Mo substituting for Al at the RuAl(110)/Ta-terminated WC-type TaN(0001) coincidence interface (solute coverage 1 atom per 1.51 nm², 6:10 coincidence cell, 24.7° rotation, TaN strained 1.6% and -0.5%) was studied in r²SCAN (remark: not checked against measurements; an idealized interface, with no sites tried inside the TaN; its electronic state is unsure; the host has moments that may be an artifact; the conductor would break within itself first), where its ΔEFS of a substitutional solute, bulk RuAl site to RuAl fracture surface (negative if bound) equals -0.13 eV.